Computed values

r2SCAN+U gives CoAlF5 (Immm) a largest spin moment within a sphere of 2.61 μB.